DFT results

Formula	Space group	Functional	Calculated maximum gap around the Fermi energy [eV]	Calculated ε(lowest unoccupied) − ε(highest occupied) [eV]
tetragonal MgZnSn2As4	I-4	r2SCAN	0.604	0.604